Calculated properties

crystal, symmetry, system, theory, result
Pt₂PdNiGe₄, "Pm, No. 6", -3% [001] uniaxial strain, DFT-PBE, density of states N(E) averaged over approximately EF ± 0.2 eV 0.288 states/eV per atom; energy difference ΔE with respect to the unstrained lattice 5.208 meV per atom; uniaxial normal stress (compression negative) -3.303 GPa
CdCu₃S₄, "P3m1, No. 156", -, SevenNet-0 (machine-learned potential), formation energy per atom -0.23 eV per atom
NaSr₂CBr, "P4mm, No. 99", +1.5% [100] uniaxial strain, DFT (LDA), density of states N(E) averaged over approximately EF ± 0.2 eV 0.339 states/eV per atom
Hf₅S₂Se₈, "P-3m1, No. 164", (0001) plane strained biaxially by +1.5%, HSE06@PBE, computed minimum vertical band gap 2.147 eV
Na₆O₂BrI, "P4/mmm, No. 123", -, PBE+D3(BJ), cell volume per atom 19.3 A^3/atom
In₆SbAs₂P₃, "P31m, No. 157", -, PBEsol0, computed minimum vertical band gap 0.989 eV
Al₃SbAs₂, "I-4m2, No. 119", -, r2SCAN+rVV10, polycrystalline shear modulus in the Voigt-Reuss-Hill approximation 39.31 GPa; Hill Young's modulus EH 99.48 GPa; C11 132.0 GPa; C12 28.69 GPa; C13 52.48 GPa
cubic SrTiO₃, "Pm-3m, No. 221", -2% [110] uniaxial strain, PW91, energy difference ΔE with respect to the unstrained lattice 4.414 meV per atom; uniaxial normal stress (compression negative) -5.608 GPa